First-principles data

At the PET-OMat-S (machine-learned potential) level, Ta3MnIr4 [Cmmm, orthorhombic] shows a Hill shear modulus of 104.8 GPa, an E_Hill of 272.5 GPa, a Poisson's ratio (Voigt–Reuss–Hill average) of 0.300, a longitudinal sound speed in the polycrystalline material of 4.465 km/s, a speed of sound (shear waves, polycrystal) of 2.387 km/s and a θD^el of 318.9 K.